Q: What does HSE06-D3(BJ)//r2SCAN+rVV10 give for the reaction La-O-H* + LaCp3 → La-O-La(C5H5)2* + CpH (next cycle's ligand exchange; following O-H* + LaCp3 → O-La(C5H5)2* + CpH and then O-La(C5H5)2* + H2O → O-La(C5H5)(OH)* + CpH and then O-La(C5H5)(OH)* + H2O → O-La(OH)2* + CpH; the grafted La is bonded to two O and two OH of the surface) on α-cristobalite SiO2(101) with a single-silanol surface concentration of 4.9 × 10¹⁴ cm⁻² (periodic cell with a 1.63 nm² cross section) (remark: r2SCAN+rVV10 missed its lab check on barriers; a higher saddle may lie on the way; the reference surface relaxed to a lower form; the starting fragment isn't quite the equation's)?
A: The energy barrier relative to the adsorbed reactants is 0.94 eV, the ΔE_TS (vs. separated reactants) is -0.77 eV and the back-reaction barrier from the surface-bound products is 0.62 eV.